DFT results

r²SCAN on HSE06 geometries gives a vacancy of O in HfSiO4 (I41/amd) (charge -1, spin 1/2, about Cs symmetry, nucleus: Si with 3 O at 1.69 Å, 2.91 Å from the atom with the most spin) (remark: this charge is never the stable one) an atomic spin population (Voronoi partitioning) of 0.091 electrons. r²SCAN predicts that monoclinic (P21/c) ZrO2 with Ca on 6.25% of the cation sites and compensating vacancies on 3.12% of the O sites (stress-free, one quasi-random Zr30Ca2O62 cell) has an ε_r^S (static, mean) of 19.7, a lowest eigenvalue of the clamped static dielectric tensor of 16.9, an intermediate principal low-frequency dielectric constant at constant strain, ionic plus electronic of 20.6 and a largest eigenvalue of the static dielectric tensor at fixed strain of 21.8. HSE06 gives N on O's site in amorphous In-Ga-Zn oxide (In:Ga:Zn = 2:3:1) (at an O site originally bonded to Ga at 1.83 Å, Ga at 1.87 Å, In at 2.16 Å) (remark: a learned potential made the glass; not checked against measurements, and a related check on crystals missed; a single hole may be bound too weakly; one site in one model) a (+/0) level's depth below the conduction band minimum of 1.05 eV, a (0/-) level's depth below the conduction band minimum of 1.23 eV, a (+/0) level relative to the valence band maximum of 1.48 eV and a (0/-) level relative to the valence band maximum of 1.29 eV. DD-r²SCAN gives N on Si's site next to Sn on Si's site in diamond cubic Si (Fd-3m) (in its lowest form at each charge) an Ω_rel at q = 0 of -11.5 Å3, a biaxial strain coefficient of the formation energy, (001) plane, tensile strain positive, charge state q = 0 of 90 meV/%, a dE_f/dε for uniaxial stress ∥ [110] (ε > 0 in tension, q = 0, min. over orientations) of -1 meV/% and a strain sensitivity of the defect formation energy under [110] uniaxial tensile stress, signed maximum over orientations (q = 0) of 85 meV/%. r²SCAN-D4//ωB97X-D3(BJ) gives the gas-phase ion-pair formation e⁻ + Zn(NHtBu)2 → Zn(NHtBu)⁻ + NHtBu⁺ (rearranged) + e⁻ (remark: not checked against measurements) a thermochemical threshold at 0 K of 7.02 eV. r²SCAN+rVV10 predicts that the reaction Si-H + H2 → Si-H + H2 of one molecule with one Si-H bond in a-Si:H (10% H, H₁₂Si₁₀₈ cell) (at one 1.49 Å bond picked for a low transition state, with the attacked Si bonded to 2 H and 2 Si, and the leaving H to 1 Si) (remark: barely checked against measurements; a learned potential made the glass; other bonds change too; probably about 0.2 eV too low, to judge by coupled cluster on molecules; the highest of 2 saddles; a higher saddle may lie on the way) has an activation energy relative to the molecule's lowest-energy state next to the bond of 2.02 eV. r²SCAN on HSE06 geometries predicts that a vacancy of Ga next to interstitial H in zinc-blende GaAs (F-43m) (charge 0, spin 1, about Cs symmetry) (remark: the ground state is unsure) has a net spin magnetization summed over all As sites of 1.70 electrons, a net spin magnetization summed over all Ga sites of 0.27 electrons and a net spin magnetization summed over all H sites of 0.03 electrons. scalar-relativistic r²SCAN predicts that an isolated system of one neutral helium atom and one neutral rhenium atom (energetically lowest electronic state obtained) has a HOMO level at 1.4 Å separation of -4.51 eV, a HOMO level at 1.5 Å separation of -4.51 eV, a HOMO level at 1.6 Å separation of -4.60 eV, a HOMO level at 1.8 Å separation of -4.46 eV, a HOMO level at 2 Å separation of -4.46 eV and a HOMO level at 2.2 Å separation of -4.52 eV. PBE0-D3(BJ)/SMD//B3LYP-D4 with 12 explicit outer waters predicts that the reaction [Zn(H₂O)₆]²⁺ + C₃H₂O₄²⁻ ⇌ [Zn(C₃H₂O₄)(H₂O)₄] + 2 H₂O in aqueous solution (ligand, in any protonation state: malonate) (remark: the same calculation in ωB97M-V/SMD missed its lab check; the method's mean absolute error on like measurements is 2.2 log units) has a base-10 logarithm of the binding constant K at 25 °C of 6.7. PBEsol ΔSCF on r²SCAN+rVV10 geometries predicts that a surface Zn atom (bonded to 5 O; 1.3 Å below the adsorbate-free surface's top heavy atom) beside the adsorbed product of the step O-H* + O-GaMe2* → (O)2GaMe* + CH4 (earlier: GaMe3 binds at O-H and loses Me as CH4) on OH-terminated amorphous InGaZnO₄ (6.9 OH nm⁻²) (surface coverage 0.86 nm⁻²) (remark: its lab check passed, but had no case like this; one small patch, and a learned potential made the glass; the surface is metastable, as it has a lower form; its calibration, in a metal, may not carry over; the product may have lower forms) has an E_B(Zn 2p3/2) (adsorbate-free surface E_vac = 0, calibrated to one experimental line) of 1025.92 eV. r²SCAN predicts that lanthanum-doped wurtzite AlN (25% of cation sites) (unstressed single-domain crystal, disorder represented by a single Al₃₆La₁₂N₄₈ quasirandom cell) (remark: not checked against measurements) has a piezoelectric tensor element e33 of 1.06 C/m2, a piezoelectric tensor element e31 of -0.67 C/m2, a piezoelectric tensor element e15 of -0.59 C/m2 and a piezoelectric stress constant e31,f of a clamped thin film of -1.06 C/m2. ωB97M-V//ωB97X-D3(BJ) gives the gas-phase dissociative electron attachment e⁻ + AlMe2(OMe) → AlMe(OMe)⁻ + CH3 (remark: not checked against measurements) a thermochemical threshold at 0 K of 2.47 eV. RPBE//rev-vdW-DF2 gives Al(N(CH3)2)Cl adsorbed on Al-terminated γ-TiAl(110) (remark: the same calculation in rev-vdW-DF2 missed its lab check) a ΔE_form, energy zero set by solid Al and CH₄, NH₃, HCl and H₂ gases of -0.14 eV. ωB97M-V/SMD//B3LYP-D4 gives the third transition state in the aqueous cleavage of the Si-N bond of Si(OH)2-NH in the ring Si(OH)2NH(SiH2NH)3 (a cluster model of silicon nitride) by F⁻ (3 further explicit waters, etchant at 1 mol/L, associative path; at this point: Si-N breaks and H transfer) a Si-N Wiberg bond order (bond to the leaving group) of 0.34, an IAO charge on the central Si atom of 1.83 e and a net atomic charge of the leaving N from IAO population analysis of -0.96 e. r²SCAN gives a Ga atom (neighbours O at 1.84, 1.89, 1.91 and 1.93 Å; nearest metal Ga at 3.13 Å; 4.45 Å from the defect) at an O vacancy (charge +1; the missing O was bonded to 2 In and 2 Ga; nearest metals Ga at 2.1 Å, In at 2.2 Å, In at 2.2 Å, Ga at 2.6 Å and Ga at 3.1 Å) in amorphous In-Ga-O with In:Ga = 1:5 (remark: not checked against measurements; a learned potential made the glass; this method's Ga and In couplings were 30 to 70% too small in two measured radicals; the isotropic part lacks core polarization; this form is never the stable one in HSE06) an isotropic average Tr(A)/3 of the ⁶⁹Ga hyperfine tensor of 131 MHz, a smallest-magnitude ⁶⁹Ga A-tensor principal value of 127 MHz, a principal ⁶⁹Ga HFCC (middle in magnitude) of 127 MHz and a largest-magnitude ⁶⁹Ga A-tensor principal component of 138 MHz. rev-vdW-DF2//PBE0-D3(BJ) predicts that the gas-phase reaction HN(CH3)2 → CH3NCH2 + H2 (remark: not checked against measurements) has an enthalpy change for the reaction at 298 K of 86.8 kJ mol⁻¹. r²SCAN+SOC + Boltzmann transport gives cuprostibite (Cu₂Sb) (remark: the same calculation in r2SCAN missed its lab check) an EMFP at 295 K, ∥ a (ρλ product / phonon-limited resistivity) of 12.1 nm, a λ_c at 295 K, electron mean free path from (ρλ)_c/ρ_ph,c of 12.5 nm, a current-weighted electron mean free path along the a axis at 295 K of 12.6 nm and a c-axis electron mean free path at 295 K (current-weighted average) of 12.9 nm. r²SCAN+rVV10 predicts that the reaction Ru(dmbd)(CO)3 → C9H9O3Ru* + H* (by C-H scission; Ru(dmbd)(CO)3 = tricarbonyl(2,3-dimethylbutadiene)ruthenium) on bare Ru(0001) surface (in-plane cell area 1.01 nm²) has a transition-state Bader charge of the reacting C atom of -0.37 e and a transition-state Bader charge of the reacting H atom of -0.04 e. detailed balance with unit sticking on RPBE//rev-vdW-DF2 gives CH₃CCH adsorbed on the Si-terminated CoSi₂(111) surface (remark: the same calculation in rev-vdW-DF2 missed its lab check on binding energies) a log10 k_des (s⁻¹) at 200 °C of 2.7, a log10 k_des (s⁻¹) at 300 °C of 5.3 and a log10 k_des (s⁻¹) at 400 °C of 7.1. B2GP-PLYP-D3(BJ)//ωB97X-D3(BJ) gives the gas-phase dissociative ionization e⁻ + AlMe2(NH3) → AlMe(NH3) + CH3⁺ + 2 e⁻ (remark: not checked against measurements) a thermochemical threshold at 0 K of 12.05 eV. r²SCAN+rVV10 gives Al-doped, O-deficient tetragonal HfO₂ (P42/nmc) with Al on 6.25% of cation sites and compensating vacancies on 1.56% of O sites (on a (111) polar-phase template at +3% epitaxial strain, in its own energetically favored orientation, one Hf₃₀Al₂O₆₃ quasirandom configuration) (remark: the tetragonal cell is distorted, and is tetragonal only on average) an effective coordination of Al atoms of 4.6, an average first-shell bond length of Al of 1.858 Å, an effective coordination of Hf atoms of 6.3, an average first-shell bond length of Hf of 2.121 Å, an effective coordination of O atoms of 3.1 and an average first-shell bond length of O of 2.101 Å. ωB97X-D3(BJ) predicts that gaseous ZnMe(iBu)⁺ (doublet, cation of: isobutyl(methyl)zinc) has a Hirshfeld charge on Zn of 0.60 e, a Hirshfeld partial charge on the methyl (Me) ligand of 0.01 e, a Hirshfeld charge on the isobutyl ligand of 0.39 e, a Hirshfeld atomic spin population of zinc of 0.10, a Hirshfeld spin population on the methyl ligand of 0.21 and a Hirshfeld spin population on the isobutyl ligand of 0.69. r²SCAN predicts that an O atom (bonded to 3 Ga; to 3 Ga and 1 Zn without the defect; 3.59 Å from the defect) at an O vacancy holding two H (charge +2; as one H on metal and a hydroxyl; the missing O was bonded to 2 In, 1 Ga and 1 Zn; nearest metals Zn at 2.0 Å, Ga at 2.1 Å, In at 2.5 Å, In at 2.9 Å and Ga at 3.2 Å) in amorphous In-Ga-Zn oxide (In:Ga:Zn = 1:2:1) (remark: not checked against measurements; a learned potential made the glass; without the cell's charged background, about 0.2 eV higher per unit of positive charge; with the core hole its sign may differ) has an initial-state oxygen 1s core-electron binding energy minus its mean value in the film without defects of 0.31 eV and an O 1s binding energy shift in the initial-state approximation, relative to the same atom without the defect of -0.30 eV. HSE06 on r²SCAN geometries gives an O atom (bonded to 2 Ga and 2 Zn; to 2 Ga and 1 Zn without the defect; 3.62 Å from the defect) at interstitial H (charge -1; as H on metal; nearest metals Ga at 1.7 Å, Zn at 1.8 Å, Ga at 2.2 Å, Ga at 2.6 Å and In at 3.5 Å) in amorphous 1:3:6 indium-gallium-zinc oxide (remark: such values missed their lab check; a learned potential made the glass; usually not the lowest form at this charge) an oxygen-17 quadrupolar coupling C_Q of -4.32 MHz.